tin(II) bromide iodide (Imma)
functional: HSE06 hybrid DFT
computed direct band gap: 1.51 eV